Simulation summary

tetragonal magnesium zinc manganese oxide (Mg₆ZnMnO₈) (P4/mmm) by r²SCAN+U → crystallographic density D_x 4.25 g cm⁻³, energy above the convex hull of competing phases 26 meV/atom
Hf3SnO8 (P1) by r2SCAN → crystallographic density D_x 9.29 g cm⁻³, energy above the convex hull of competing phases 34 meV/atom, cohesive energy 7.04 eV atom⁻¹
γ-brass Co₂Zn₁₁ by r2SCAN → crystallographic density D_x 8.06 g cm⁻³, energy above the convex hull of competing phases -5 meV/atom, cohesive energy 2.04 eV atom⁻¹, DOS at the Fermi level 0.26 per eV per atom
trigonal Nd₃P₂Te (P3̄m1) by r2SCAN → crystallographic density D_x 6.20 g cm⁻³, energy above the convex hull of competing phases -8 meV/atom, DOS at the Fermi level 0.23 per eV per atom
orthorhombic sodium mercury telluride (Na₂HgTe₂) (Ibam) by r²SCAN+rVV10 → crystallographic density D_x 5.47 g cm⁻³, energy above the convex hull of competing phases 16 meV/atom, cohesive energy 2.31 eV atom⁻¹
Gd₂O₇Zr₂ pyrochlore by r2SCAN → crystallographic density D_x 6.85 g cm⁻³, energy above the convex hull of competing phases 19 meV/atom, cohesive energy 7.32 eV atom⁻¹
permingeatite (Cu₃SbSe₄) by r2SCAN → crystallographic density D_x 5.76 g cm⁻³, energy above the convex hull of competing phases -6 meV/atom, cohesive energy 3.28 eV atom⁻¹, DOS at the Fermi level 0.24 per eV per atom [experiment: density = 5.77 g/cm³]
orthorhombic indium chromium fluoride (In₃CrF₆) (Pnnm) by r²SCAN+U → crystallographic density D_x 4.73 g cm⁻³, energy above the convex hull of competing phases 23 meV/atom